First-principles data

LiPtSb$_2$ in No. 164, (0001) slab by DFT-r2SCAN → WF 2.98 eV
Ti$_9$Ni$_7$Ge$_8$ in No. 6 by DFT-r2SCAN → formation energy per atom -0.66 eV per atom
LiSc$_2$Te$_4$ in No. 12 by r2SCAN+rVV10 → net spin moment 0.00 Bohr magnetons per atom
Sr29La2O32 in Cmmm by DFT-r2SCAN → net spin moment 0.00 Bohr magnetons per atom
Ir6CuBeGa4(112) in #99 by DFT-r2SCAN → surface energy σ 2.01 J m-2
Hf$_{15}$Pb$_6$C$_{10}$ in No. 12 by DFT-r2SCAN → V/N 16.8 Å³/atom
Sc$_2$MgC in No. 166 by DFT-r2SCAN (remark: the magnetic order is undecided) → highest magnetic moment on any atom 0.46 Bohr magnetons, spontaneous magnetization 0.05 T, magnitude of the spin polarisation P at the Fermi energy 2 %, E(lowest non-FM order) − E(FM) 0.0 meV per magnetic atom
GeSiO4 in P3121 by DFT-r2SCAN → net spin moment 0.00 Bohr magnetons per atom
LuNi$_4$Ag in No. 216 by DFT-r2SCAN → formation energy per atom -0.28 eV per atom
Sr$_2$TiVO$_6$ in No. 139 by r2SCAN+U → highest magnetic moment on any atom 0.75 Bohr magnetons, spontaneous magnetization 0.00 T, E(lowest non-FM order) − E(FM) -18 meV per magnetic atom
CaBi$_2$O$_4$ in No. 15, Pb dopant on a Bi site (PbBi) by the study of a defect (r2SCAN, against HSE06's band edges, with one trapped carrier's self-interaction removed) → E$_{peak}$ of the acceptor emission 1.88 eV, E$_{form}$ (mid-gap Fermi level, growth conditions favoring the defect) 0.25 eV
KSiB$_3$ in No. 166 by r2SCAN+rVV10 → V/N 12.8 Å³/atom
Li$_3$B$_3$C$_{20}$ in No. 223 by DFT-r2SCAN → V/N 6.3 Å³/atom
barium tetragermanate-type BaSi$_4$O$_9$ in No. 150 by DFT-HSE06 → computed E$_g$^dir 6.46 eV
TlZn$_8$Te$_6$Se$_3$ in No. 1, start: r²SCAN by GW (G0W0@r2SCAN) → computed energy gap 1.02 eV
TiPtSi in F-43m by DFT-HSE06 → computed E$_g$^dir 2.67 eV
cobalt(II) fluoride in No. 136 by r2SCAN+U → density 4.59 g/cm^3, formation energy with respect to competing phases -343 meV per atom; vs experimental value: density 4.46 g/cm³ (tetragonal)
LiTl$_2$In$_3$F$_{12}$ in No. 14 by r2SCAN+rVV10 → hole self-trapping energy 1.47 eV, single-particle level of the hole polaron measured from the VBM 3.03 eV
B1 zinc oxide by derived from HSE06, and from the study of doping limits (r2SCAN, against HSE06's band edges) → energy span from the hole-doping limit to the electron-doping limit 2.46 eV
KSn$_2$Sb$_2$ in No. 12 by r2SCAN+rVV10 → density 5.19 g/cm^3, formation energy with respect to competing phases 18 meV per atom, cohesive energy 2.95 eV per atom, electronic density of states at the Fermi level N(E$_F$) 0.23 per eV per atom
BaSr2In4Se5 in P-3m1 by r2SCAN+rVV10 → V/N 30.1 Å³/atom
needle-like strontium hafnium selenide by r2SCAN+rVV10 → V/N 26.1 Å³/atom
Ta$_2$NbRe$_2$ in No. 139, (105) slab by DFT-r2SCAN → surface energy σ 3.11 J m-2
Li$_7$MgGa$_3$Al$_4$O$_{15}$ in No. 12 by DFT-r2SCAN → formation energy per atom -2.64 eV per atom
Fe$_8$Ga in No. 148 by DFT-r2SCAN → net spin moment 2.27 Bohr magnetons per atom
PbY$_6$Ge$_2$S$_{14}$ in No. 143, H at an interstitial site (H$_\text{i}$) by r2SCAN, against HSE06's band edges → donor energy level below the bottom of the conduction band 1.08 eV, acceptor transition level relative to the valence band maximum 1.04 eV, depth of the deepest CTL from the closest band edge 1.04 eV, H⁺ interstitial formation energy at the valence band edge 0.46 eV
Nb$_2$VC$_2$ in No. 12 by DFT-r2SCAN → V/N 12.2 Å³/atom
TaIr in P4/mmm by DFT-r2SCAN → modulus of rigidity 116 GPa, Young's modulus E 309 GPa
tetragonal barium cyanamide by r2SCAN+rVV10 → V/N 16.1 Å³/atom
MgHfO3 in P63cm, ion: Cu, by: interstitial, directions: 1 by a search for hops corrected in HSE06 (with a learned potential, which alone relaxed some or all structures) → E$_m$ (Cu_i, lowest-barrier path, HSE06) 0.4 eV
Cd$_3$TeSe$_2$ in No. 156 by r2SCAN+rVV10 → modulus of rigidity 14 GPa, Young's modulus E 39 GPa
NaLiSiB$_3$ in No. 164 by r2SCAN+rVV10 → formation energy per atom -0.08 eV per atom